First-principles data

Within HSE06, the (001) surface of GeO2 in C2/m (10.6 Å film) is found to have an electron affinity (EA) of 5.01 eV.
A sheet of RhSbSe4 in C2/m (3 layers) was studied in LDA, where its electron affinity (EA) equals 5.03 eV.